Simulation summary

LDA gives the (110) facet of F$_6$K$_2$MgMn (C2/m) (slab thickness = 6.2 Å) an ionization energy of 4.2 eV.

optB88-vdW gives a Hf dopant on a Zr site in ordered Zr$_{0.5}$Ti$_{0.5}$Si (Pmc2$_1$) (doped with 25% hafnium) a DOS near E$_F$ (about ±0.4 eV) of 0.383 states/eV per atom.

GGA-PBEsol gives Lu$_3$O$_6$Y (R3) a ΔH$_f$ of -3.6 eV/atom.

PBEsol+D3(BJ) predicts that a two-dimensional crystal of SSe$_{10}$Sn$_6$Te (remark: doubtful: it includes the strain energy of another functional's geometry) has a mixing energy relative to isostructural Sn$_3$SSe$_5$ and Sn$_3$TeSe$_5$ sheets of 0.205 meV atom⁻¹.

SevenNet-l3i5 (machine-learned potential) gives InGaBi2 (P42/nmc) an average volume per atom of 30 Å³/atom.

GGA-PBE gives the (001) facet of NaCl-type BrTl (slab thickness = 16.9 Å) an ionization energy of 5.4 eV.

MACE-MPA-0 (machine-learned potential) gives the (010) surface of wolframite-type ScTaO4 (P2/c) (17.0 Å film) a surface formation energy of 0.8 J/m^2.

PW91 predicts that the (110) surface of B2 CoAl (Pm-3m) (6.0 Å film) has a DOS near E$_F$ (about ±0.2 eV) of 0.838 states/eV per atom.

WC predicts that the (111) surface of Cu3Ni (Pm-3m) (4.1 Å film) (remark: doubtful: it includes the strain energy of another functional's geometry) has a surface formation energy of 1.8 J/m^2.

r²SCAN gives Ca$_2$Ir$_2$O$_5$S (Cm) (remark: doubtful: it includes the strain energy of another functional's geometry) a ΔH$_f$ of -1.7 eV/atom.

LDA+SOC predicts that the (100) surface of Te2Se (C2) (18.0 Å film) (remark: doubtful: it includes the strain energy of another functional's geometry) has a surface formation energy of 0.3 J/m^2.

GGA-PBE gives Al substituting for Mg in Mg4SnSiO8 (F-43m) (1 in 8) a substitution energy of 1.0 eV.

GGA-PBE gives a neutral S interstitial in Cd5S3Se2 (Cm) (30-atom cell) a calculated maximum gap around the Fermi energy of 0.472 eV and a calculated energy gap between occupied and unoccupied states of 0.472 eV.

vdW-DF-C09 predicts that a sheet of HfZrTiSnS8 has a m$_h$* (harmonic average over directions) of 0.321 m_e.

In the lab, AgCl (Fm-3m) shows a band gap of 3.28 eV. HSE03 predicts that B1 AgCl has a calculated maximum gap around the Fermi energy of 2.188 eV and a calculated energy gap between occupied and unoccupied states of 2.188 eV.

GGA-PBE predicts that the (110) surface of BC2N (P2221) (10.2 Å film) has an electron affinity of 5.1 eV.

GGA-PBE gives the (11$\bar{2}$0) facet of ordered Mg$_{0.75}$Zn$_{0.25}$O (P3m1) (slab thickness = 4.9 Å) a surface formation energy of 1.2 J/m^2.

GGA-PBE predicts that BiNa (P4/mmm) has an average volume per atom of 30 Å³/atom.

optB88-vdW gives CaCu$_4$O$_6$Zn (Pmm2) a ΔH$_f$ of -1.3 eV/atom.

LDA gives a two-dimensional crystal of ordered SnS$_{1.5}$Se$_{0.5}$ (Pmn2$_1$) (N = 2 layers) a cleavage energy E$_{cl}$ of 0.3 J/m^2.

GGA-PBEsol gives neutral interstitial S in Ag$_2$Ba$_2$CS (P$\bar{6}$m2) (24-atom host supercell) a DOS near E$_F$ (about ±0.4 eV) of 0.291 states/eV per atom.

GGA-PBEsol gives the (001) facet of rutile O$_2$Rh (slab thickness = 7.7 Å) a mean NN distance of 1.901 Å, a slab thickness d between the centres of the outermost atoms of 6.250 Å and a minimum atomic pair distance r$_{min}$ of 1.871 Å.

LDA gives rock-salt BiY (Fm$\bar{3}$m) a DOS near E$_F$ (about ±0.2 eV) of 0.153 states/eV per atom and an average Fermi velocity of 7.313 10⁵ m/s.

BLYP gives a Ba dopant on a K site in CsF$_4$H$_2$K (I422) (1/4 substitution) (remark: doubtful: it includes the strain energy of another functional's geometry) a substitution energy of 0.4 eV.